DFT results

TiNb<sub>2</sub>Cu [P4mm], (110) facet, film thickness 4.6 Å / optB88-vdW / work function 4.1 eV
TaPd<sub>3</sub> [P2<sub>1</sub>/m] / HSE06 / theoretical band gap 0.0 eV
Ti<sub>2</sub>NbRu<sub>3</sub>, (110) thin film, thickness ≈ 9 Å, indexed as {110} in the underlying cubic cell, Ir substituted for the outermost Ru / PBEsol / density of states within about 0.2 eV of the Fermi level 0.521 states/eV per atom
IrPTe [P2<sub>1</sub>3], neutral Ir monovacancy, 24-atom supercell, elemental reference states / LAK (remark: doubtful: it includes the strain energy of another functional's geometry) / formation energy 4.6 eV
Hg3ZnTe4 [I-42m] / PBEsol / formation energy -0.2 eV per atom
Zr<sub>5</sub>Sn<sub>3</sub>C [P6<sub>3</sub>/mcm], substitutional Sb on the Sn site, substituted fraction x = 1/12 / r2SCAN+rVV10+SOC / density of states within about 0.4 eV of the Fermi level 0.507 states/eV per atom
PtSSe, I substituting for Se in a sheet, 1 in 12 / PBEsol+SOC (remark: doubtful: it includes the strain energy of another functional's geometry) / substitution energy 1.1 eV
Be<sub>12</sub>W [I4/mmm], neutral Be monovacancy (12-fold site), 52-atom supercell, W-rich conditions / HSE06 (remark: doubtful: it includes the strain energy of another functional's geometry) / formation energy 1.7 eV